formula & symmetry & system & measured & theory & remark & surface energy [J/m²] \\
\hline
tungsten molybdenum nitride (W2MoN3) & P-62m, No. 189 & (10-10) surface, 8.6 Å slab & - & r2SCAN & doubtful: it includes the strain energy of another functional's geometry & 2.15 \\
B20 MnSi(001) slab & P2_13, No. 198 & 4.5 Å slab & - & PET-OMat-S (machine-learned potential) & - & 2.02 \\
hexagonal La2O2S(10-11) slab & P-3m1, No. 164 & 12.4 Å slab & - & PBEsol & - & 0.61 \\
rocksalt InN(001) slab & - & 7.0 Å slab & - & PBEsol & - & 0.93 \\
tantalum tungsten molybdenum nitride (TaW2MoN4) & P3m1, No. 156 & (11-20) surface, 7.2 Å slab & - & WC & doubtful: it includes the strain energy of another functional's geometry & 2.92 \\
alumotantite (TaAlO4) & - & (010) surface, 5.6 Å slab & - & PBEsol & - & 0.96 \\
pyrite-type SnO2(001) slab & Pa-3, No. 205 & 10.2 Å slab & - & PBEsol & - & 1.63 \\
WMo2 intermetallic & P-3m1, No. 164 & (11-20) surface, 9.0 Å slab & - & EAM (force field) & - & 2.31 \\
Al2InP2As(100) slab & Imm2, No. 44 & 8.0 Å slab & - & PET-OMat-S (machine-learned potential) & - & 0.68 \\
yttrium chloride (Y2Cl3) & C2/m, No. 12 & (010) surface, 3.8 Å slab & - & PBE & - & 0.51 \\
Ge4Si3C(11-20) slab & P3m1, No. 156 & 3.7 Å slab & - & LDA & doubtful: it includes the strain energy of another functional's geometry & 0.68 \\
B2 RuAl & Pm-3m & (110) surface, 8.4 Å film & - & PBE & doubtful: it includes the strain energy of another functional's geometry & 2.24 \\
rubidium potassium copper oxide (RbKCu2O4) & Amm2, No. 38 & (010) surface, 9.4 Å slab & - & PW91 & doubtful: it includes the strain energy of another functional's geometry & 0.29 \\
hexagonal close-packed Ni(0001) slab & - & 10.0 Å slab & Ni (Fm-3m): mean surface energy 1.94 J/m² (at melting point, in vacuum, zero creep) & MACE-MPA-0 (machine-learned potential) & - & 2.56 \\
Sn2S3Se & Imm2 & (110) surface, 10.5 Å film & - & PBEsol & - & 0.35 \\
tantalum oxide (Ta2O5) & Pmmn, No. 59 & (010) surface, 19.7 Å slab & - & revPBE & - & 0.57 \\